First-principles data

[rev-vdW-DF2] reaction cyclo[C(CHCH3)CCHCHCH]* → cyclo[C(CCH3)CCHCHCH]* + H* on Si-terminated NiSi2(111) (remark: this method missed its lab check): barrier height from the adsorbed reactant to the transition state = 1.23 eV
[rev-vdW-DF2] CO2(ads) → CO(ads) + O(ads) on Ir(111) at a C precoverage of 3.9 nm⁻², supercell area of 1.03 nm² (remark: this method missed its lab check on clean surfaces' barriers; the search may have missed a lower arrangement of the layer): barrier height from the adsorbed reactant to the transition state = 0.97 eV, reverse reaction barrier with respect to separately adsorbed products = 1.16 eV, E_TS relative to the gas-phase reactant = 0.78 eV, TS energy shift, covered minus clean surface, gas-referenced = 0.46 eV
[RPBE//rev-vdW-DF2] the reaction Mo((CH3)3CN)2(N(CH3)2)2* → Mo((CH3)3CN)2(N(CH3)2)* + N(CH3)2* on Mo(110) precovered with 9.1 NH per nm², 1.75 nm² cell (remark: it may split as it lands; the layer rearranges into a higher form than its reference, and a lower one may exist; the reactant is unbound in this method, so this means little): barrier height from the adsorbed reactant to the transition state = 3.88 eV
[RPBE//rev-vdW-DF2] dissociation of adsorbed cyclo[C(C(CH2)(CH3))CH(O)CHC(CH2)CHCH] into cyclo[C(C(CH2)2)CH(O)CHC(CH2)CHCH]* and H* on Ru(0001): barrier height from the adsorbed reactant to the transition state = 0.17 eV
[rev-vdW-DF2] decomposition of surface-bound SiH2I2 to SiHI2* and H* on Ru/Si-terminated CsCl-type RuSi (110) (remark: this method missed its lab check; the barrier may be too low, as DFT didn't follow the whole path; it probably has a faster way to split; the saddle is mainly another motion than the bond's breaking): barrier height from the adsorbed reactant to the transition state = 0.24 eV, E_TS relative to the gas-phase reactant = -1.64 eV
[RPBE//rev-vdW-DF2] the reaction AlBr* → Al* + Br* on Al-terminated Al3Ti(110): barrier height from the adsorbed reactant to the transition state = 0.66 eV, E_TS relative to the gas-phase reactant = -1.14 eV
[optB88-vdW//rev-vdW-DF2] the reaction C2H5* → C2H4* + H* on Co/Si-terminated CoSi2(110) (remark: the same calculation in rev-vdW-DF2 missed its lab check; the barrier may be too low, as DFT didn't follow the whole path): barrier height from the adsorbed reactant to the transition state = 0.88 eV
[r2SCAN+rVV10//rev-vdW-DF2] surface reaction CH2CHO_ads → CHCHO_ads + H_ads on single-crystal W(110) (remark: the same calculation in rev-vdW-DF2 missed its lab check): barrier height from the adsorbed reactant to the transition state = 0.43 eV
[rev-vdW-DF2] surface reaction AlCl2_ads → AlCl_ads + Cl_ads on single-crystal Rh(211) (remark: this method missed its lab check): barrier height from the adsorbed reactant to the transition state = 0.01 eV
[rev-vdW-DF2] dissociation of SiBr3* into SiBr2* and Br* on Si-terminated hexagonal MoSi2(10-11) (remark: this method missed its lab check; the surface itself rearranges): barrier height from the adsorbed reactant to the transition state = 0.12 eV
[rev-vdW-DF2] SiCl4* → SiCl3* + Cl* on Si-precovered Ni/Si-terminated NiSi(111) (2.6 Si/nm²), supercell area of 1.16 nm² (remark: this method missed its lab check on clean surfaces' barriers): barrier height from the adsorbed reactant to the transition state = 0.63 eV, E_TS relative to the gas-phase reactant = 0.22 eV
[r2SCAN+rVV10//rev-vdW-DF2] reaction SiHI* → SiH* + I* on Si-terminated ZrSi2(021) (axes c < a < b) (remark: the same calculation in rev-vdW-DF2 missed its lab check): barrier height from the adsorbed reactant to the transition state = 0.21 eV
[optB88-vdW//rev-vdW-DF2] SiF3N(CH3)2* → SiF2N(CH3)2* + F* on the Si-terminated tetragonal WSi2(112) surface (remark: the same calculation in rev-vdW-DF2 missed its lab check; the saddle has no imaginary mode on a rigid slab): barrier height from the adsorbed reactant to the transition state = 0.54 eV, E_TS relative to the gas-phase reactant = -0.36 eV
[r2SCAN+rVV10//rev-vdW-DF2] the reaction CH3C(CH3)NH* → CH3C(CH3)N* + H* on Al-terminated Al3Ta(110) (remark: the same calculation in rev-vdW-DF2 missed its lab check; a structure isn't fully relaxed; the program warned about an electronic state): barrier height from the adsorbed reactant to the transition state = 1.09 eV, E_TS relative to the gas-phase reactant = -0.26 eV
[optB88-vdW//rev-vdW-DF2] formation of Mo(C6H6)* and cyclo[CCHCHCHCHCH]* from Mo(cyclo[CCHCHCHCHCH])(C6H6)* on the Mo3Si(110) surface terminated by Si atoms (remark: the same calculation in rev-vdW-DF2 missed its lab check): barrier height from the adsorbed reactant to the transition state = 0.43 eV
[rev-vdW-DF2] CH2NH(a) → CHNH(a) + H(a) on CoAl(110)-Al/Co (remark: this method missed its lab check): barrier height from the adsorbed reactant to the transition state = 0.07 eV, E_TS relative to the gas-phase reactant = -1.94 eV
[RPBE//rev-vdW-DF2] surface reaction SiH2Cl_ads → SiH2_ads + Cl_ads on single-crystal Cu(111): barrier height from the adsorbed reactant to the transition state = 0.51 eV
[optB88-vdW//rev-vdW-DF2] CHNH* → CNH* + H* on the N-terminated ε-TaN(10-11) surface (remark: the same calculation in rev-vdW-DF2 missed its lab check): barrier height from the adsorbed reactant to the transition state = 1.58 eV
[optB88-vdW//rev-vdW-DF2] reaction Mo((CH3)3CNH)N* → Mo((CH3)3CN)N* + H* on Mo/N-terminated β-Mo2N(001) (remark: the same calculation in rev-vdW-DF2 missed its lab check): barrier height from the adsorbed reactant to the transition state = 1.07 eV
[r2SCAN+rVV10//rev-vdW-DF2] transformation of surface-bound Hf(NH2)I2 into surface-bound Hf(HI)(NH)I on the hafnium/nitrogen-terminated (100) face of HfN (remark: the same calculation in rev-vdW-DF2 missed its lab check; the program warned about an electronic state): barrier height from the adsorbed reactant to the transition state = 2.52 eV
[RPBE//rev-vdW-DF2] reaction Al(CH3)3* → Al(CH3)2* + CH3* on Al-terminated RuAl(100) precovered with 1.9 tmm per nm², 1.07 nm² cell, tmm: trimethylenemethane: barrier height from the adsorbed reactant to the transition state = 1.10 eV, E_TS relative to the gas-phase reactant = 0.93 eV, TS energy shift, covered minus clean surface, gas-referenced = 0.62 eV
[r2SCAN+rVV10//rev-vdW-DF2] CH3NH2* dissociation to CH2NH2* + H* over Si-terminated HfSi(210) (lattice constants b < c < a) (remark: the same calculation in rev-vdW-DF2 missed its lab check): barrier height from the adsorbed reactant to the transition state = 1.39 eV, E_TS relative to the gas-phase reactant = -0.22 eV
[rev-vdW-DF2] reaction CH3CH2C(a) → CH3CHC(a) + H(a) on IrSi(011), Si termination, b < a < c axis convention (remark: this method missed its lab check): barrier height from the adsorbed reactant to the transition state = 0.97 eV
[r2SCAN+rVV10//rev-vdW-DF2] H atom transfer from adsorbed H2O to the Si-terminated C54-TiSi2(111) surface, leaving OH* (remark: the same calculation in rev-vdW-DF2 missed its lab check): barrier height from the adsorbed reactant to the transition state = 0.64 eV, E_TS relative to the gas-phase reactant = 0.23 eV